Calculated properties

Within r2SCAN+rVV10, the ligand transfer F* + AlCl2(CH3) → Cl* + AlFCl(CH3), which hands Cl to a top La atom (originally bonded to 9 F) on (0001) facet of LaF₃ (1.33 nm² cell) (remark: other bonds change too) is found to have a length of the newly formed Cl-La bond in the product of 3.11 angstrom.